Computed values

hexagonal TiSi₂C₃ (space group P6₃mc) / PET-MAD-S 1.6+D3(BJ) (machine-learned potential) / ΔHf: -0.27 eV atom⁻¹
orthorhombic Ba₂Al₆BiSb (space group Amm2) / rMS-RPBEl (remark: doubtful: it includes the strain energy of another functional's geometry) / ΔHf: -0.24 eV atom⁻¹
orthorhombic ZnCd₄S₂Se₃ (space group Imm2) / DFT-LDA / ΔHf: -0.61 eV atom⁻¹
Mn2InGe (space group I4mm) / AM05 (remark: doubtful: it includes the strain energy of another functional's geometry) / ΔHf: 0.22 eV atom⁻¹
monoclinic Y₂ScZrP₄ (space group P2/m) / r2SCAN meta-GGA / ΔHf: -1.76 eV atom⁻¹
triclinic Cs₂Sb₂SSe₃ (space group P1) / PET-OMAD-S (machine-learned potential) / ΔHf: -0.70 eV atom⁻¹
tetragonal Nb₂Pd (space group I4/mcm) / BEEF-vdW / ΔHf: -0.02 eV atom⁻¹
tetragonal Cu₂CoGeSe₄ (space group I4̄2m) / DFT (PBEsol) / ΔHf: -0.18 eV atom⁻¹
tetragonal ZrTi₃Co₄Si₄ (space group I4mm) / SevenNet-0 (machine-learned potential) (remark: doubtful: it relaxed to a cell whose proportions differ from the given one's by over 8%) / ΔHf: -0.81 eV atom⁻¹
La2PdCu (space group P4/mmm) / r2SCAN+SOC / ΔHf: -0.44 eV atom⁻¹
tetragonal YPd₆Si (space group P4/mmm) / DFT (PBEsol) / ΔHf: -0.66 eV atom⁻¹
tetragonal TaNb₂N₃ (space group P4/mmm) / RPA@r2SCAN (remark: doubtful: it includes the strain energy of another functional's geometry) / ΔHf: -0.63 eV atom⁻¹
tetragonal YB₂C₂ (space group I4/mcm) / r2SCAN meta-GGA / ΔHf: -0.58 eV atom⁻¹
orthorhombic TaSi (space group Pnma) / RPA@r2SCAN / ΔHf: -0.37 eV atom⁻¹
rhombohedral Li₂B₂ZrO₆ (space group R3̄m) / r2SCAN meta-GGA / ΔHf: -2.76 eV atom⁻¹
monoclinic MgZnHg₄S₅Se (space group Cm) / DFT-LDA (remark: doubtful: it includes the strain energy of another functional's geometry) / ΔHf: -0.52 eV atom⁻¹
Ti2Bi5O12 (space group C2/m) / DFT-LDA / ΔHf: -1.89 eV atom⁻¹
Ba2TaNO3 (space group Cmcm) / SevenNet-0 (machine-learned potential) / ΔHf: -2.52 eV atom⁻¹
triclinic NaAg₂BiBrCl₅ (space group P1) / TM (remark: doubtful: it includes the strain energy of another functional's geometry) / ΔHf: -0.98 eV atom⁻¹
rhombohedral Mo₂GaC (space group R3m) / vdW-DF2 / ΔHf: -0.02 eV atom⁻¹
rhombohedral ordered Cd₀.₄Zn₀.₆Se (space group R3m) / DFT (PBEsol) / ΔHf: -0.60 eV atom⁻¹
trigonal Sc₂InAlN₄ (space group P3m1) / DFT (PBEsol) / ΔHf: -1.21 eV atom⁻¹
hexagonal Mg₆PdIn₂ (space group P6̄2m) / MS1 / ΔHf: -0.31 eV atom⁻¹
monoclinic Na₂GeSeTe (space group P2₁/m) / LAK (remark: doubtful: it includes the strain energy of another functional's geometry) / ΔHf: -0.71 eV atom⁻¹